DFT results

bare W(110), band of the symmetric W-O stretch of O bonded to C and two W (mixed with the Mo-C stretch of C bonded to Mo and O; 2 modes per cell) at the reacting site after the step Mo(CO)6 → Mo(CO)5* + CO*, 1.1 nm² cell
functional: r2SCAN+rVV10
remark: such values missed their lab check in r2SCAN+rVV10; the product may have lower forms
intensity-weighted harmonic frequency ΣI_iω_i/ΣI_i: 422 cm^-1

a-Al2O3 terminated by OH at an areal density of 7.2 nm⁻², band of the Al-O stretch of OH bonded to Al (mixed with the motion of the slab's own bonds; bend of OH bonded to Al; the lower in wavenumber of 2 such; one mode per cell) at the reacting site before the step O-H* + HfCl4 → O-HfCl3* + HCl, 1.1 nm² cell
functional: rev-vdW-DF2
remark: such values missed their lab check in r2SCAN+rVV10; one small patch, and a learned potential made the glass; other bonds also changed, which the equation doesn't show; less sure, as it couples to atoms that were held
ω_harm: 768 cm^-1

α-cristobalite SiO2(101) with a single-silanol density of 4.9 nm⁻², band of the symmetric C-H stretch of CH3 bonded to C (one mode per cell) at the reacting site after the step O-H* + Hf(MeCp)2Me(OMe) → O-Hf(MeCp)Me(OMe)* + MeCpH, 1.6 nm² cell
functional: PBEsol
remark: such values missed their lab check in r2SCAN+rVV10; the product may have lower forms
ω_harm: 2948 cm^-1

one-third dissociated H2S monolayer on zinc-blende ZnS(110) (one molecule per surface Zn, fragments SH and H), band of the antisymmetric C-H stretch of CH3 bonded to Si (6 modes per cell) at the reacting site after the step S-H* + SiMe3(NMe2) → S-SiMe3* + HNMe2, 1.2 nm² cell
functional: PBEsol
remark: the product may have lower forms
intensity-weighted harmonic frequency ΣI_iω_i/ΣI_i: 3040 cm^-1

Ru(0001) with hcp-site O at one-quarter-monolayer coverage in a (2×2) arrangement, band of the symmetric C-H stretch of CH2 bonded to C and Zn (mixed with the C-H stretch of CH3 bonded to C; one mode per cell) at the reacting site after the step ZnEt2 → ZnEt* + Et*, 1.0 nm² cell
functional: rev-vdW-DF2
remark: such values missed their lab check in r2SCAN+rVV10; the product may have lower forms
ω_harm: 2938 cm^-1

wurtzite OZn, Cu dopant on a Zn site paired with the Li interstitial, charge +1, C1 symmetry, local vibrational mode: the highest of 2, mainly a stretch of O-Li
functional: RPBE at r2SCAN's lattice
remark: its lab check passed, but had no case like this; may lie within the host's longitudinal optical band
harmonic vibrational wavenumber: 597 cm^-1

monoclinic HfO2, Ti dopant on a Hf site paired with the N interstitial, charge +2, C1 symmetry, local vibrational mode: the 2nd highest of 2, an asymmetric O-N-O stretch
functional: PBEsol at r2SCAN's lattice
remark: its lab check passed, but had no case like this
harmonic vibrational wavenumber: 942 cm^-1

a-InGaZnO4 terminated by OH at an areal density of 6.9 nm⁻², band of the bend of OH bonded to two Zn (mixed with the bend of OH bonded to Ga and In; the lower in wavenumber of 2 such; one mode per cell) at the reacting site after the step O-SiH3* + H2O → O-SiH2(OH)* + H2 (earlier: SiH3(NiPr2) binds at O-H and loses NiPr2 as HNiPr2), 1.2 nm² cell
functional: r2SCAN+rVV10
remark: such values missed their lab check in r2SCAN+rVV10; one small patch, and a learned potential made the glass; the product may have lower forms
ω_harm: 687 cm^-1
ν̃_harm with H replaced by ²H: 499 cm^-1

bare Ir(111), band of the symmetric C-H stretch of CH3 bonded to Al and Ir (one mode per cell) at the reacting site before the step Cl* + AlMe2* → AlMe2Cl (earlier: AlMe2Cl monomer dissociates at its bond to Cl), 1.0 nm² cell
functional: rev-vdW-DF2
remark: such values missed their lab check in r2SCAN+rVV10
ω_harm: 2866 cm^-1

wurtzite GaN (space group P63mc), B dopant on a Ga site paired with a Mn dopant on a Ga site, charge +1, C1 symmetry, local vibrational mode: the 6th highest of 10, mostly of atoms other than the defect's B, in a phonon gap
functional: r2SCAN
remark: its lab check passed, but had no case like this
harmonic vibrational wavenumber: 505 cm^-1

Mo(110) (clean), band of the umbrella of CH3 bonded to O (one mode per cell) at the reacting site before the step OMe* → O* + CH3* (earlier: OMe is adsorbed alone), 1.1 nm² cell
functional: rev-vdW-DF2
remark: such values missed their lab check in r2SCAN+rVV10
ω_harm: 1400 cm^-1

sphalerite TeZn, Al dopant on a Zn site paired with the H interstitial, charge 0, C3v symmetry, local vibrational mode: the 2nd highest of 3, a bend or wag of H across its bond to Al, 2-fold degenerate
functional: RPBE at r2SCAN's lattice
ω_harm (64-site cell, 1 k-point): 700 cm^-1

diamond-cubic Ge, Si substitutional paired with the Li interstitial, at the measured lattice, charge +1, C2v symmetry, local vibrational mode: the 3rd highest of 6
functional: RPBE
ω_harm (64-site cell, 1 k-point): 376 cm^-1

bare GaAs(110), band of the rock of CH3 bonded to N (the lower in wavenumber of 2 such; 3 modes per cell) at the reacting site after the step SiMe3(NMe2) → SiMe3* + NMe2*, 1.4 nm² cell
functional: r2SCAN+rVV10
remark: the product may have lower forms
intensity-weighted harmonic frequency ΣI_iω_i/ΣI_i: 1107 cm^-1
ν̃_harm with H replaced by ²H: 865 cm^-1

4H-SiC(0001), with one OH on each top Si atom, band of the Si-O stretch of O bonded to Hf and Si (mixed with the Si-O stretch of OH bonded to Si; one mode per cell) at the reacting site after the step O-H* + HfCl4 → O-HfCl3* + HCl, 1.0 nm² cell
functional: rev-vdW-DF2
remark: an idealized termination; the product may have lower forms
ω_harm: 954 cm^-1

Rh(111) (clean), band of the scissor of CH2 bonded to C and two Rh (mixed with the antisymmetric deformation of CH3 bonded to C; one mode per cell) at the reacting site before the step Et* + H* → C2H6 (earlier: C2H6 dissociates at a bond to H), 1.0 nm² cell
functional: PBEsol
remark: such values missed their lab check in r2SCAN+rVV10
ω_harm: 1425 cm^-1

saturated AlN(10-10) with one Al–NH2 bond per topmost Al and one N–H bond per topmost N, gain peak (mostly the antisymmetric C-H stretch of CH3 bonded to N; the 3rd highest in wavenumber of 3 such) in the infrared difference spectrum (after less before, reacting groups only, field normal to the surface, 20 cm-1 line width) of the step N-H* + Hf(NMe2)4 → N-Hf(NMe2)3* + HNMe2, 0.9 nm² cell
functional: r2SCAN+rVV10
remark: noisy force constants; the product may have lower forms
ω_harm: 2917 cm^-1

otherwise H-terminated Si(110), band of the Si-Si stretch of SiH3 bonded to Si (mixed with the motion of the slab's own bonds; one mode per cell) at the reacting site after the step Si2H6(g) → SiH3* + SiH3* (at two bonded surface atoms (bare Si and bare Ge)), 1.3 nm² cell
functional: rev-vdW-DF2
remark: the product may have lower forms; less sure, as it couples to atoms that were held
ω_harm: 436 cm^-1

2H-MoS2 (space group P63/mmc), C dopant on a S site, 2H polytype, at the measured lattice, charge -1, C3v symmetry, local vibrational mode: the highest of 2, 2-fold degenerate
functional: HSE06
harmonic vibrational wavenumber: 596 cm^-1

β-Si3N4(0001) with NH2 and NH coverages of 6.0 and 6.0 nm⁻², band of the wag of NH2 bonded to Hf and Si (mixed with the skeletal bend at Si bonded to four N; the lower in wavenumber of 2 such; one mode per cell) at the reacting site after the step N-HfCl(NH2)2* + NH3 → N-Hf(NH2)3* + HCl (earlier: HfCl4 binds at N-H and loses Cl as HCl, then NH3 replaces the grafted group's Cl with NH2, releasing HCl (twice)), 1.5 nm² cell
functional: r2SCAN+rVV10
remark: such values missed their lab check in r2SCAN+rVV10; the product may have lower forms; less sure, as it couples to atoms that were held
ω_harm: 773 cm^-1

hydroxylated hexagonal La2O3(0001) with 10.0 × 10¹⁴ OH per cm², band of the Hf-O stretch of O bonded to Hf and three La (mixed with the La-O stretch of O bonded to Hf and three La; one mode per cell) at the reacting site before the step O-H* + O-HfCl3* → (O)2HfCl2* + HCl (earlier: HfCl4 binds at O-H and loses Cl as HCl), 1.2 nm² cell
functional: rev-vdW-DF2
remark: such values missed their lab check in r2SCAN+rVV10; one of several forms of this termination
ω_harm: 634 cm^-1

bare Al(111), band of the rock of CH3 bonded to N (the 3rd highest in wavenumber of 3 such; one mode per cell) at the reacting site before the step SiMe3* → SiMe2* + Me* (earlier: SiMe3(NMe2) dissociates at its bond to NMe2), 1.1 nm² cell
functional: r2SCAN+rVV10
remark: such values missed their lab check in r2SCAN+rVV10
ω_harm: 1097 cm^-1
ν̃_harm with H replaced by ²H: 838 cm^-1

ZB InP, Si dopant on an In site paired with a P vacancy, charge +1, Cs symmetry, local vibrational mode: the highest of 5
functional: r2SCAN
harmonic vibrational wavenumber: 425 cm^-1
ω_harm (64-site cell, 1 k-point): 429 cm^-1
harmonic wavenumber for ²⁸Si → ³⁰Si isotopic substitution at the Si atom of the defect: 417 cm^-1

Cu(100) (clean), band of the C-H stretch of CH3 bonded to N (2 modes per cell) at the reacting site after the step SiMe3(NMe2) → SiMe3* + NMe2*, 1.0 nm² cell
functional: PBEsol
remark: such values missed their lab check in r2SCAN+rVV10; the product may have lower forms
intensity-weighted harmonic frequency ΣI_iω_i/ΣI_i: 2895 cm^-1